Q: What does r²SCAN-D4//ωB97X-D3(BJ) give for the CHF2⁺ + CH2F + 2e⁻ channel in electron ionization of gas-phase CH2FCHF2 (parent molecule: 1,1,2-trifluoroethane)?
A: The minimum energy thermochemically required for the reaction at 0 K is 12.45 eV.

Q: What does B2GP-PLYP-D3(BJ)//ωB97X-D3(BJ) give for the gas-phase dissociative electron attachment e⁻ + GeH(OMe)3 → Ge(OMe)3⁻ + H (remark: not checked against measurements)?
A: The minimum energy thermochemically required for the reaction at 0 K is 0.95 eV.

Q: What does B2GP-PLYP-D3(BJ)//ωB97X-D3(BJ) give for the gas-phase dissociative electron attachment e⁻ + SnEt3Cl → SnEt2Cl⁻ + C2H5 (remark: not checked against measurements)?
A: The minimum energy thermochemically required for the reaction at 0 K is 0.42 eV.

Q: What does B2GP-PLYP-D3(BJ)//ωB97X-D3(BJ) give for the gas-phase dissociative electron attachment e⁻ + Ta(NtBu)H3 → Ta(NtBu)H2 + H⁻ (remark: not checked against measurements)?
A: The minimum energy thermochemically required for the reaction at 0 K is 2.88 eV.

Q: What does r²SCAN-D4//ωB97X-D3(BJ) give for the gas-phase reaction e + IrI2 → IrI + I⁺ + 2e (remark: not checked against measurements; includes a large, rough spin-orbit shift)?
A: The minimum energy thermochemically required for the reaction at 0 K is 13.42 eV.

Task: estimate the r²SCAN-D4//ωB97X-D3(BJ) result for the gas-phase dissociative ionization e⁻ + WO2(NH2)2 → WO2(NH2)⁺ + NH2 + 2 e⁻ (remark: not checked against measurements).
Answer: minimum energy thermochemically required for the reaction at 0 K 12.83 eV

Task: estimate the PBE0-D3(BJ)//ωB97X-D3(BJ) result for the gas-phase electron–LaCl2 collision process yielding the LaCl⁺ fragment ion, a neutral Cl atom and 2 free electrons (remark: not checked against measurements).
Answer: minimum energy thermochemically required for the reaction at 0 K 10.86 eV

Q: What does PBE0-D3(BJ)//ωB97X-D3(BJ) give for the gas-phase dissociative electron attachment e⁻ + SiCl3(NMe2) → SiCl2(NMe2) + Cl⁻ (remark: not checked against measurements)?
A: The minimum energy thermochemically required for the reaction at 0 K is 1.09 eV.

Task: estimate the PBE0-D3(BJ)//ωB97X-D3(BJ) result for the gas-phase dissociative ionization e⁻ + InCpCl2 → InCpCl + Cl⁺ + 2 e⁻ (remark: not checked against measurements).
Answer: minimum energy thermochemically required for the reaction at 0 K 16.57 eV

Task: estimate the CCSD(T)//ωB97X-D3(BJ) result for the gas-phase electron–SiClBr2 collision process yielding the SiClBr⁺ fragment ion, a neutral Br atom and 2 free electrons (remark: not checked against measurements).
Answer: minimum energy thermochemically required for the reaction at 0 K 11.52 eV

Task: estimate the ωB97M-V//ωB97X-D3(BJ) result for the SO(OH)⁺ + OH + 2e⁻ channel in electron ionization of gas-phase SO(OH)2 (parent molecule: sulfurous acid) (remark: not checked against measurements).
Answer: minimum energy thermochemically required for the reaction at 0 K 11.89 eV

Task: estimate the CCSD(T)//ωB97X-D3(BJ) result for the gas-phase dissociative ionization e⁻ + ClNO → NCl + O⁺ + 2 e⁻ (remark: not checked against measurements).
Answer: minimum energy thermochemically required for the reaction at 0 K 18.77 eV

Q: What does B2GP-PLYP-D3(BJ)//ωB97X-D3(BJ) give for the gas-phase dissociative ionization e⁻ + SiH2(NMe2) → SiH(NMe2)⁺ + H + 2 e⁻ (remark: not checked against measurements)?
A: The minimum energy thermochemically required for the reaction at 0 K is 10.06 eV.

Q: What does r²SCAN-D4//ωB97X-D3(BJ) give for the gas-phase dissociative ionization e⁻ + B(vinyl)3 → B(vinyl)2⁺ + C2H3 + 2 e⁻ (remark: not checked against measurements)?
A: The minimum energy thermochemically required for the reaction at 0 K is 10.63 eV.

Q: What does CCSD(T)//ωB97X-D3(BJ) give for the gas-phase dissociative electron attachment e⁻ + Sb(OMe) → Sb + OCH3⁻ (remark: not checked against measurements)?
A: The minimum energy thermochemically required for the reaction at 0 K is 0.91 eV.

Task: estimate the r²SCAN-D4//ωB97X-D3(BJ) result for the gas-phase dissociative ionization e⁻ + SiEtF2 → SiEtF⁺ + F + 2 e⁻ (remark: not checked against measurements).
Answer: minimum energy thermochemically required for the reaction at 0 K 13.73 eV

Q: What does ωB97M-V//ωB97X-D3(BJ) give for the gas-phase dissociative ionization e⁻ + Ag(dmae) → Ag⁺ + dmae + 2 e⁻ (dmae: 2-dimethylaminoethoxo) (remark: not checked against measurements)?
A: The minimum energy thermochemically required for the reaction at 0 K is 9.54 eV.

Task: estimate the CCSD(T)//ωB97X-D3(BJ) result for the gas-phase dissociative ionization e⁻ + EtOH → CH3CHOH + H⁺ + 2 e⁻ (parent molecule: ethanol).
Answer: minimum energy thermochemically required for the reaction at 0 K 17.62 eV

Q: What does PBE0-D3(BJ)//ωB97X-D3(BJ) give for dissociative electron capture by gaseous HNCO to give NCO + H⁻ (parent molecule: isocyanic acid) (remark: not checked against measurements)?
A: The minimum energy thermochemically required for the reaction at 0 K is 4.07 eV.

Task: estimate the B2GP-PLYP-D3(BJ)//ωB97X-D3(BJ) result for the gas-phase reaction e + NH2OH → HONH + H⁺ + 2e (parent molecule: hydroxylamine) (remark: this method's mean absolute error is over its lab check's limit).
Answer: minimum energy thermochemically required for the reaction at 0 K 17.06 eV

Q: What does CCSD(T)//ωB97X-D3(BJ) give for the gas-phase ion-pair dissociation e⁻ + AlCl2(NCO) → AlCl(NCO)⁺ + Cl⁻ + e⁻ (remark: not checked against measurements)?
A: The minimum energy thermochemically required for the reaction at 0 K is 9.21 eV.

Q: What does PBE0-D3(BJ)//ωB97X-D3(BJ) give for the gas-phase DEA reaction TeO2Cl2 + e⁻ → TeOCl2⁻ + O (remark: not checked against measurements)?
A: The minimum energy thermochemically required for the reaction at 0 K is -0.87 eV.

Task: estimate the r²SCAN-D4//ωB97X-D3(BJ) result for the gas-phase EI fragmentation Sb(SiH3) + e⁻ → [SiH3]⁺ + Sb + 2e⁻ (remark: not checked against measurements).
Answer: minimum energy thermochemically required for the reaction at 0 K 10.50 eV

Task: estimate the B2GP-PLYP-D3(BJ)//ωB97X-D3(BJ) result for the NSi2H6⁺ (rearranged structure) + SiH⁻ ion-pair channel of electron collisions with SiH(NSi2H6) in the gas phase (remark: not checked against measurements).
Answer: minimum energy thermochemically required for the reaction at 0 K 9.24 eV